With HSE06, we obtain for Au_Si in 4H-SiC (4H polytype, charge 0, spin 3/2, on the hexagonal site of Si, about C3v symmetry, nucleus: Si with 4 C at 1.86 to 1.88 Å, 3.11 Å from the atom with the most spin, mean of 3 alike) (remark: the isotropic part lacks core polarization) a Si-29 contact hyperfine constant of 3.24 MHz and a ²⁹Si anisotropic HFCC A_aniso (A∥ = A_iso + 2A_aniso) of -0.26 MHz.